## diamond(100)-(2×1):H (one H on each dimer atom) with 1.0 HF/nm² adsorbed, cell area 1.01 nm²
r2SCAN+rVV10 results
remark: a rebuilt layer, which a real surface needn't reach
number of broken back bonds in the cell: 1

## initially bare (010) surface of α-MoO3 after O → 2 Cl exchange at 5.4 O sites per nm², cell area 1.29 nm²
r2SCAN+rVV10 results
remark: a rebuilt layer, which a real surface needn't reach; the slab may be too thin
number of broken back bonds in the cell: 3

## initially bare monoclinic WO3(001), after adsorbing 2.8 HF per nm², 1.08 nm² cell
r2SCAN+rVV10 results
number of broken back bonds in the cell: 0

## O/Rh(111) with 12.1 O atoms nm⁻² adsorbed on the originally clean surface, cell area 0.75 nm²
r2SCAN+rVV10 results
remark: a rebuilt layer, which a real surface needn't reach; r2SCAN+rVV10's magnetism here may be an artefact
number of broken back bonds in the cell: 3

## H-covered NbN(100) at a coverage of 10.3 H atoms/nm², starting from the clean surface, cell area 0.78 nm²
r2SCAN+rVV10 results
remark: a rebuilt layer, which a real surface needn't reach
number of broken back bonds in the cell: 4

## SrTiO3(001) (tetragonal, TiO2-terminated), starting from the bare surface, with 5.0 O per square nanometre exchanged for 2 F apiece, cell area 1.21 nm²
r2SCAN+rVV10 results
remark: a rebuilt layer, which a real surface needn't reach; the slab may be too thin
number of broken back bonds in the cell: 4

## α-quartz SiO2(10-10) with 7.6 vicinal silanols per nm², after replacing 5.3 OH per nm² by Cl, 1.31 nm² cell
r2SCAN+rVV10 results
number of broken back bonds in the cell: 0

## rearranged OH-terminated amorphous Ta2O5 after adsorption of 0.8 HCl/nm², cell area 1.27 nm²
r2SCAN+rVV10 results
remark: one patch of a glass that a learned potential made; the starting surface has a lower form
number of broken back bonds in the cell: 0

## F-covered GaAs(110) at a coverage of 5.9 F atoms/nm², starting from the clean surface, cell area 1.35 nm²
r2SCAN+rVV10 results
remark: a rebuilt layer, which a real surface needn't reach
number of broken back bonds in the cell: 8

## GaN(0001) surface precovered with 3/4 ML NH2 and 1/4 ML NH3 atop Ga, with 3.8 HF per nm² then adsorbed, cell area 1.05 nm²
r2SCAN+rVV10 results
remark: the polar slab has an unscreened field
number of broken back bonds in the cell: 0

## β-Si3N4(0001) with 6.0 OH and 6.0 NH per nm², after replacing 0.7 OH per nm² by Br, cell area 1.50 nm²
r2SCAN+rVV10 results
remark: the starting surface has a lower form
number of broken back bonds in the cell: 0

## I/Ir(100) with 10.2 I atoms nm⁻² adsorbed on the originally clean surface, cell area 1.18 nm²
r2SCAN+rVV10 results
remark: a rebuilt layer, which a real surface needn't reach
number of broken back bonds in the cell: 8

## hydroxylated monoclinic ZrO2(001) with a bridging OH coverage of 7.5 per nm², in which 7.5 OH per nm² have been replaced by Br, cell area 1.07 nm²
r2SCAN+rVV10 results
number of broken back bonds in the cell: 0

## H/Co(0001) with 9.5 H atoms nm⁻² adsorbed on the originally clean surface, cell area 0.63 nm²
r2SCAN+rVV10 results
number of broken back bonds in the cell: 0

## hydroxylated MgO(111), with 13.1 bridging OH per nm², after adsorbing 2.2 HCl per nm², 0.92 nm² cell
r2SCAN+rVV10 results
number of broken back bonds in the cell: 0

## O/Ta(110) with 26.1 O atoms nm⁻² adsorbed on the originally clean surface, cell area 0.92 nm²
r2SCAN+rVV10 results
remark: a rebuilt layer, which a real surface needn't reach
number of broken back bonds in the cell: 18

## clean CoSi2(111) (Si-Co-Si trilayer at the surface) after uptake of 0.9 O/nm², cell area 1.10 nm²
r2SCAN+rVV10 results
number of broken back bonds in the cell: 0